clean TiN(100) surface, tricarbonyl(1,3-cyclohexadiene)ruthenium adsorbed on a full inhibitor layer of 3-hexyne (bound by hexyne → C6H9* + ½ H2; 2.8 per nm²), less one molecule per cell,, supercell area of 1.78 nm² by transition-state theory on r2SCAN+rVV10 (remark: not checked against measurements; with estimated vibrations) => Arrhenius desorption activation energy of the intact molecule at 250 °C 0.95 eV, log10 of the prefactor of molecular desorption in s⁻¹ at 250 °C 19.8, common logarithm of k_des in s⁻¹ for the molecularly adsorbed species leaving intact at 150 °C 8.5, common logarithm of k_des in s⁻¹ for the molecularly adsorbed species leaving intact at 250 °C 10.7, common logarithm of k_des in s⁻¹ for the molecularly adsorbed species leaving intact at 350 °C 12.1
amorphous HfO2 with a surface F density of 6.7 nm⁻², MoO2Cl2 adsorbed on a full inhibitor layer of (dimethylamino)trimethylsilane (bound by SiMe3(NMe2) + F* → C2H6N* + SiC3H9F; 2.5 per nm²), supercell area of 1.19 nm² by transition-state theory on HSE06-D3(BJ)//r2SCAN+rVV10 (remark: not checked against measurements; one patch of a glass that a learned potential made; the slab has a lower form; with estimated vibrations) => Arrhenius desorption activation energy of the intact molecule at 400 °C 1.30 eV, common logarithm of k_des in s⁻¹ for the molecularly adsorbed species leaving intact at 250 °C 5.5, common logarithm of k_des in s⁻¹ for the molecularly adsorbed species leaving intact at 400 °C 8.3, common logarithm of k_des in s⁻¹ for the molecularly adsorbed species leaving intact at 550 °C 10.0
SiOCH model surface of methylated a-SiO2 (2.8 Si-CH3/nm², 1.4 OH/nm²), bis(ethylcyclopentadienyl)ruthenium adsorbed on a full inhibitor layer of (3-aminopropyl)triethoxysilane (bound by APTES + H* → SiC7H18NO2* + C2H6O; 0.7 per nm²), supercell area of 1.45 nm² by transition-state theory on HSE06-D3(BJ)//r2SCAN+rVV10 (remark: not checked against measurements; one patch of a glass that a learned potential made; the slab may have a lower form; with estimated vibrations) => Arrhenius desorption activation energy of the intact molecule at 250 °C 0.81 eV, common logarithm of k_des in s⁻¹ for the molecularly adsorbed species leaving intact at 150 °C 8.6, common logarithm of k_des in s⁻¹ for the molecularly adsorbed species leaving intact at 250 °C 10.5, common logarithm of k_des in s⁻¹ for the molecularly adsorbed species leaving intact at 350 °C 11.7
bare (10-10) face of ruthenium, MoO2Cl2 adsorbed on a full inhibitor layer of (dimethylamino)trimethylsilane (bound by SiMe3(NMe2) → SiC5H14N* + ½ H2; 2.2 per nm²), less one molecule per cell,, supercell area of 0.92 nm² by transition-state theory on optB88-vdW//r2SCAN+rVV10 (remark: not checked against measurements; its electronic state is in doubt; r2SCAN+rVV10's magnetism here may be an artefact; with estimated vibrations) => Arrhenius desorption activation energy of the intact molecule at 400 °C 3.53 eV, common logarithm of k_des in s⁻¹ for the molecularly adsorbed species leaving intact at 250 °C -16.7, common logarithm of k_des in s⁻¹ for the molecularly adsorbed species leaving intact at 400 °C -9.1, common logarithm of k_des in s⁻¹ for the molecularly adsorbed species leaving intact at 550 °C -4.3
bare (110) face of tungsten, MoO2Br2 adsorbed on a full inhibitor layer of bis(dimethylamino)dimethylsilane (bound by SiMe2(NMe2)2 → SiC4H12N* + C2H6N*; 1.3 per nm²), supercell area of 1.48 nm² by transition-state theory on r2SCAN+rVV10 (remark: not checked against measurements; with estimated vibrations) => Arrhenius desorption activation energy of the intact molecule at 400 °C 1.41 eV, log10 of the prefactor of molecular desorption in s⁻¹ at 400 °C 19.1, common logarithm of k_des in s⁻¹ for the molecularly adsorbed species leaving intact at 250 °C 5.5, common logarithm of k_des in s⁻¹ for the molecularly adsorbed species leaving intact at 400 °C 8.6, common logarithm of k_des in s⁻¹ for the molecularly adsorbed species leaving intact at 550 °C 10.5